AgLiB2C2 (P-3m1, #164) / MACE-MPA-0 (machine-learned potential) / frequency of the lowest Γ-point optical mode (negative values denote imaginary frequencies) -78.95 1/cm
calcium bismuth niobium oxide (Ca2BiNbO6) (Pmm2, #25) / SevenNet-0 (machine-learned potential) / frequency of the lowest Γ-point optical mode (negative values denote imaginary frequencies) -152.5 1/cm
TiNbRu2 intermetallic (P4/mmm, #123) / PET-MAD-S 1.6 (machine-learned potential) / frequency of the lowest Γ-point optical mode (negative values denote imaginary frequencies) 124.8 1/cm
ZrSi4C5 (P3m1, #156) / GGA-PBEsol / frequency of the lowest Γ-point optical mode (negative values denote imaginary frequencies) 49.96 1/cm